Computed values

At the r²SCAN level, MnRhCoAl [P-42m] shows a computed bandgap of 0.00 eV.
At the r²SCAN level, La$_2$NiSb [Pnma, orthorhombic] (uniaxial [001] strain of +1%) shows a computed bandgap of 0.00 eV.